DFT results

crystal	space group	functional	cell volume per atom [Å³ per atom]
Y-Ni-Sn compound Y2Ni3Sn5	Cmc21	r2SCAN	20.0